Simulation summary

With r2SCAN-D4//ωB97X-D3(BJ), we obtain for the gas-phase dissociative electron attachment e⁻ + GeCl3(OEt) → GeCl2(OEt)⁻ + Cl (remark: not checked against measurements) a minimum energy thermochemically required for the reaction at 0 K of 0.43 eV.
With PBE0-D3(BJ)//ωB97X-D3(BJ), we obtain for the gas-phase dissociative electron attachment e⁻ + ZnEt(OEt) → ZnEt + OEt⁻ (remark: not checked against measurements) a minimum energy thermochemically required for the reaction at 0 K of 1.98 eV.
With r2SCAN-D4//ωB97X-D3(BJ), we obtain for the gas-phase ion-pair formation e⁻ + [CuI]2 → CuI⁺ + CuI⁻ + e⁻ (remark: not checked against measurements) a minimum energy thermochemically required for the reaction at 0 K of 9.75 eV.
With B2GP-PLYP-D3(BJ)//ωB97X-D3(BJ), we obtain for the gas-phase dissociative electron attachment e⁻ + aniline → C6H6N⁻ (SMILES [NH]c1ccccc1) + H (remark: not checked against measurements) a minimum energy thermochemically required for the reaction at 0 K of 2.26 eV.
With B2GP-PLYP-D3(BJ)//ωB97X-D3(BJ), we obtain for the gas-phase dissociative electron attachment e⁻ + InMe2(Me-amd) → InMe(Me-amd) + CH3⁻ (Me-amd: N,N'-dimethylacetamidinato) (remark: not checked against measurements) a minimum energy thermochemically required for the reaction at 0 K of 2.78 eV.
With ωB97M-V//ωB97X-D3(BJ), we obtain for the gas-phase ion-pair formation e⁻ + ZrBr3 → ZrBr2⁺ + Br⁻ + e⁻ (remark: not checked against measurements) a minimum energy thermochemically required for the reaction at 0 K of 8.40 eV.
Calculations on the gas-phase ion-pair formation e⁻ + Co(CO)(NO)(CNMe) → Co(CO)(NO)⁺ + CNMe⁻ (as loosely held pieces) + e⁻ (CNMe: methyl isocyanide) with B2GP-PLYP-D3(BJ)//ωB97X-D3(BJ) (remark: not checked against measurements) yield a minimum energy thermochemically required for the reaction at 0 K of 9.05 eV.
Calculations on the gas-phase electron-impact dissociative ionization e + GaCl(OH)2 → GaCl(OH)⁺ + OH + 2e with ωB97M-V//ωB97X-D3(BJ) (remark: not checked against measurements) yield a minimum energy thermochemically required for the reaction at 0 K of 12.20 eV.